Computed values

Calculations on random substitution of titanium by palladium in orthorhombic titanium disilicide (TiSi2) (No. 70) (9% of Ti sites, equivalent to 2.9 per 100 total lattice sites) with LDA on PBEsol geometries yield a DOS at E_F of 0.35 states/(eV atom). Calculations on amorphous Ta60Si15C25 (melt-quenched) with GGA-PBEsol (remark: some light atoms bonded to each other; a learned potential made the glass) yield a density of states at the Fermi energy N(E_F) of 0.45 states/(eV atom). Calculations on a-Ru36W54C10 (melt-and-quench method) with GGA-PBEsol (remark: a learned potential made the glass) yield a density of states at the Fermi energy N(E_F) of 0.71 states/(eV atom). Calculations on random substitution of iridium by arsenic in cubic iridium (Ir) (No. 225) (12.0 for every 100 atomic sites of the perfect crystal) with LDA on PBEsol geometries yield a DOS at E_F of 0.94 states/(eV atom). With PBEsol + non-self-consistent spin-orbit coupling on rescaled r2SCAN geometries, we obtain for a freestanding 0.43 nm (11-20) film of hexagonal Al3Ir (No. 194) (2-layer slab) a DOS at E_F of 0.391 states/(eV atom). With r2SCAN on PBEsol geometries, we obtain for anti-site disordering in tetragonal titanium trialuminide (Al3Ti) (No. 139) (D0₂₂, long-range order parameter S = 0.75 (S = 1 fully ordered, S = 0 random), ferromagnetic starting moments) (remark: this functional tends to overestimate metals' moments; relaxed without spin) a DOS at E_F of 0.45 states/(eV atom) and a per-atom energy increase over the pristine crystal of 0.111 eV/atom. Calculations on an unsupported nanowire of diameter 0.87 nm with its axis along [110], made of cubic trimolybdenum silicide (Mo3Si) (No. 223) (28 atoms per unit cell, composition Mo21Si7) with PBEsol + non-self-consistent spin-orbit coupling on rescaled r2SCAN geometries yield a DOS at E_F of 0.442 states/(eV atom). With LDA on PBEsol geometries, we obtain for F atoms randomly occupying interstitial sites in cubic scandium trialuminide (Al3Sc) (No. 221) (2.9 for every 100 atomic sites of the perfect crystal) (remark: the interstitials may not be on their most stable site) a DOS at E_F of 0.34 states/(eV atom). Calculations on a freestanding 2.2 nm (0001) film of hexagonal niobium disilicide (NbSi2) (No. 180) (10-layer slab) with RPBE on rescaled r2SCAN geometries yield a DOS at E_F of 0.590 states/(eV atom). With PBEsol + non-self-consistent spin-orbit coupling on rescaled r2SCAN geometries, we obtain for a freestanding 0.42 nm (111) film of cubic osmium monosilicide (OsSi) (No. 221) (atomic layers: 5, termination: Si on both faces) a DOS at E_F of 0.867 states/(eV atom). With GGA-PBEsol, we obtain for amorphous Ti36Si24O40 (melt-quenched) (remark: its elements have begun to separate, so it may depend on the cell's size; a learned potential made the glass) a density of states at the Fermi energy N(E_F) of 0.46 states/(eV atom). Calculations on an unsupported nanowire of diameter 0.62 nm with its axis along [0001], made of trigonal Pt2Al3 (No. 164) (10 atoms per unit cell, composition Al6Pt4) with RPBE on rescaled r2SCAN geometries yield an electronic DOS per atom at the Fermi energy (smearing applied, Fermi energy in the bandgap) of 0.0258 states/(eV atom). With r2SCAN meta-GGA, we obtain for a free-standing 2.95 nm thick (10-11) film of Re (P63/mmc) (28 atomic layers, both faces Re-terminated and cut 0.35 Å above the next layer) a DOS at E_F of 0.783 states/(eV atom). Calculations on amorphous Ru36Ta24N40 (melt-quenched) with GGA-PBEsol (remark: its elements have begun to separate, so it may depend on the cell's size; a learned potential made the glass) yield a density of states at the Fermi energy N(E_F) of 0.49 states/(eV atom). With RPBE on rescaled r2SCAN geometries, we obtain for a freestanding 0.98 nm (0001) film of trigonal ditantalum nitride (Ta2N) (No. 164) (6-atomic-layer slab, Ta-terminated on both sides, unrelaxed spacing of 1.26 Å to the subsurface N layer) a DOS at E_F of 0.406 states/(eV atom). With LDA on PBEsol geometries, we obtain for random substitution of silicon by magnesium in orthorhombic nickel monosilicide (NiSi) (No. 62) (6% of Si sites, equivalent to 3.1 per 100 total lattice sites) a DOS at E_F of 0.25 states/(eV atom). With PBEsol on rescaled r2SCAN geometries, we obtain for a freestanding 2.32 nm (0001) film of hexagonal vanadium disilicide (VSi2) (No. 180) (11-layer slab) a DOS at E_F of 0.680 states/(eV atom). Calculations on a freestanding 5.38 nm (001) film of tetragonal zirconium trialuminide (Al3Zr) (No. 139) (D0_23 structure, 37-layer slab, both surfaces Al-terminated, cut plane 2.14 Å above the next mixed Al/Zr layer) with PBEsol + non-self-consistent spin-orbit coupling on rescaled r2SCAN geometries yield a DOS at E_F of 0.319 states/(eV atom). With GGA-PBEsol, we obtain for amorphous Ir30Ta45N25 (melt-quenched) (remark: a learned potential made the glass) a density of states at the Fermi energy N(E_F) of 0.49 states/(eV atom). With LDA on PBEsol geometries, we obtain for a-Ru45Si30O25 (melt-and-quench method) (remark: its elements have begun to separate, so it may depend on the cell's size; a learned potential made the glass) a density of states at the Fermi energy N(E_F) of 0.56 states/(eV atom). With PBEsol on rescaled r2SCAN geometries, we obtain for a freestanding 0.43 nm (100) film of tetragonal ditungsten nitride (W2N) (No. 141) (2-layer slab) a DOS at E_F of 0.848 states/(eV atom). With GGA-PBEsol, we obtain for a-Ru36Ta24C40 (melt-and-quench method) (remark: some light atoms bonded to each other; a learned potential made the glass) a density of states at the Fermi energy N(E_F) of 0.48 states/(eV atom). With LDA on PBEsol geometries, we obtain for random substitution of rhodium by tungsten in cubic rhodium (Rh) (No. 225) (12.0 for every 100 atomic sites of the perfect crystal) a DOS at E_F of 1.1 states/(eV atom). With PBEsol + non-self-consistent spin-orbit coupling on rescaled r2SCAN geometries, we obtain for a freestanding 3.99 nm (110) film of cubic niobium (Nb) (No. 229) (17-layer slab) (remark: a lower magnetic state may have been missed) a DOS at E_F of 1.42 states/(eV atom). With r2SCAN meta-GGA, we obtain for an unsupported nanowire of diameter 0.77 nm with its axis along [010], made of orthorhombic Cu3Al (No. 59) (a shorter than b, 20 atoms per repeat, as Al5Cu15) a DOS at E_F of 0.463 states/(eV atom). Calculations on a-Ti30Si45N25 (melt-and-quench method) with GGA-PBEsol (remark: a learned potential made the glass) yield a density of states at the Fermi energy N(E_F) of 0.45 states/(eV atom). Calculations on a-Ru72W18N10 (melt-and-quench method) with GGA-PBEsol (remark: a learned potential made the glass) yield a density of states at the Fermi energy N(E_F) of 0.85 states/(eV atom). Calculations on an unsupported nanowire of diameter 1.56 nm with its axis along [2-1-10], made of hexagonal tantalum nitride (TaN) (No. 187) (52 atoms per unit cell, composition Ta26N26) with r2SCAN meta-GGA (remark: magnetic here, unlike the bulk, perhaps spuriously; another spin state competes) yield a DOS at E_F of 0.223 states/(eV atom). With GGA-PBEsol, we obtain for a-Ta54Si36N10 (melt-and-quench method) (remark: a learned potential made the glass) a density of states at the Fermi energy N(E_F) of 0.48 states/(eV atom). With GGA-PBEsol, we obtain for random substitution of aluminum by tantalum in cubic nickel monoaluminide (NiAl) (No. 221) (6.1 per 100 lattice sites, i.e. 12% of the Al sublattice, ferromagnetic initialization) a DOS at E_F of 0.44 states/(eV atom). With PBEsol on rescaled r2SCAN geometries, we obtain for an unsupported nanowire of diameter 0.49 nm with its axis along [2-1-10], made of trigonal Pd2Al3 (No. 164) (5 atoms per unit cell, composition Al3Pd2) (remark: partly reconstructed from the ideal cut) a DOS at E_F of 0.354 states/(eV atom). Calculations on a-Ru45Si30N25 (melt-and-quench method) with LDA on PBEsol geometries (remark: its elements have begun to separate, so it may depend on the cell's size; not fully relaxed; a learned potential made the glass) yield a density of states at the Fermi energy N(E_F) of 0.50 states/(eV atom).